Computed values

With r2SCAN+rVV10 with HSE06 band edges, we obtain for InGaP2(100) [P-4m2] [zincblende (110)] covered by ScAlN2(110) [Pmc2_1] [wurtzite (10-10)] a barrier height for holes going from ScAlN2 to InGaP2 of -1.40 eV and a barrier height for electrons going from InGaP2 to ScAlN2 of 1.03 eV. Calculations on I4/mmm Na2HgO2(110) on P-4m2 InGaAs2(100) [zincblende (110)] with r2SCAN+rVV10 with HSE06 band edges yield a barrier height for holes going from Na2HgO2 to InGaAs2 of -2.23 eV and a barrier height for electrons going from InGaAs2 to Na2HgO2 of 0.01 eV. With r2SCAN+rVV10 with HSE06 band edges, we obtain for BaO2(110) [I4/mmm] covered by CaCl2(100) [Pnnm] a barrier height for holes going from CaCl2 to BaO2 of -2.56 eV and a barrier height for electrons going from BaO2 to CaCl2 of 0.62 eV. Calculations on F-43m BP(110) on F-43m ZnSe(110) with r2SCAN+rVV10 with HSE06 band edges yield a barrier height for holes going from BP to ZnSe of 0.70 eV and a barrier height for electrons going from ZnSe to BP of 0.31 eV. Calculations on ZnTe(100) [F-43m] covered by PbZrO3(001) [Pbam] with r2SCAN+rVV10 with HSE06 band edges yield a barrier height for holes going from PbZrO3 to ZnTe of -1.41 eV and a barrier height for electrons going from ZnTe to PbZrO3 of 0.09 eV. Calculations on CuInSe2(110) [I-42d] covered by InP(110) [F-43m] with r2SCAN+rVV10 with HSE06 band edges yield a barrier height for holes going from InP to CuInSe2 of -0.18 eV. With r2SCAN+rVV10, we obtain for AgInSe2(110) [I-42d] covered by InGaAs2(112) [P-4m2] [zincblende (110)], coincidence cell 2 (remark: not checked against measurements) a barrier height for holes going from InGaAs2 to AgInSe2 of 0.37 eV and a barrier height for electrons going from AgInSe2 to InGaAs2 of 0.26 eV. Calculations on HfSiO4(101) [I4_1/amd] covered by BP(110) [F-43m] with r2SCAN+rVV10 with HSE06 band edges yield a barrier height for holes going from BP to HfSiO4 of 3.40 eV and a barrier height for electrons going from HfSiO4 to BP of -1.94 eV. Calculations on SrH2(100) [Pnma] covered by SrGeO3(11-1) [C2/c] with r2SCAN+rVV10 with HSE06 band edges yield a barrier height for holes going from SrGeO3 to SrH2 of -3.10 eV and a barrier height for electrons going from SrH2 to SrGeO3 of -2.05 eV. Calculations on MgGeP2(001) [I-42d] covered by AlInAs2(001) [P-4m2] [zincblende (100)] with HSE06 (remark: not checked against measurements) yield a barrier height for holes going from AlInAs2 to MgGeP2 of 0.50 eV and a barrier height for electrons going from MgGeP2 to AlInAs2 of -0.17 eV. Calculations on CuInSe2(101) [I-42d] covered by AgAlSe2(101) [I-42d] with r2SCAN+rVV10 (remark: not checked against measurements) yield a barrier height for holes going from AgAlSe2 to CuInSe2 of -0.91 eV and a barrier height for electrons going from CuInSe2 to AgAlSe2 of 0.85 eV. Calculations on CaF2(110) [Fm-3m] covered by MgSiN2(010) [Pna2_1] with r2SCAN+rVV10 with HSE06 band edges yield a barrier height for holes going from MgSiN2 to CaF2 of 4.21 eV and a barrier height for electrons going from CaF2 to MgSiN2 of 0.31 eV.